Formula & Space group & Case & Method & Remark & Result \\
\hline
zinc-blende AlAs & F$\bar{4}$3m & beryllium–vacancy complex (BeAl–VAs), charge 0, atom: Be with 3 As at 2.21 to 2.22 Å, part of the defect & PBEsol ΔSCF on r2SCAN geometries & such values missed their lab check, which had only other elements; one k-point can split like atoms by about 0.3 eV & core-level Be 1s binding-energy shift (relative to Be on Al's site at charge -1) 0.77 eV \\
C & Fd-3m & Al on C's site next to Be on C's site, charge -1, atom: Be with 6 C at 1.62 to 1.93 Å and 1 Al at 1.96 Å, part of the defect & HSE06 ΔSCF on r2SCAN geometries & such values missed their lab check, which had only other elements; one k-point can split like atoms by about 0.3 eV & core-level Be 1s binding-energy shift (relative to Be on C's site at charge -2) 5.65 eV \\
4H-SiC & P6$_{3}$mc & beryllium–fluorine complex (BeSi–FC), 4H polytype, charge +1, on the C site with 4 Si at 1.89 Å and the Si site with 4 C at 1.89 to 1.90 Å, atom: Be with 3 C at 1.79 to 1.80 Å, part of the defect & PBEsol ΔSCF on r2SCAN geometries & such values missed their lab check, which had only other elements & core-level Be 1s binding-energy shift (relative to Be on Si's site at charge -2) 1.77 eV \\
hexagonal GaN & - & scandium–beryllium complex (Sc$_\text{Ga}$–Be$_\text{i}$), charge +2, atom: Be with 3 N at 1.63 to 1.68 Å and 5 Ga at 2.24 to 2.57 Å, part of the defect & PBEsol ΔSCF on r2SCAN geometries & such values missed their lab check, which had only other elements & core-level Be 1s binding-energy shift (relative to Be on Ga's site at charge -1) 2.41 eV \\